Crystal  Symmetry  System  Method  Result
Cu2HfS3(110) surface  #12  film thickness 7.2 Å  HSE  electron affinity 3.98 eV
WS2O  #191  -  r²SCAN  density 4.819 g/cm³; mean distance to the nearest neighbour 2.123 Å; lattice constant a 9.127 Å; lattice constant c 3.782 Å; mean distance from O to its 2 nearest neighbours 1.891 Å; mean distance from S to its 2 nearest neighbours 2.355 Å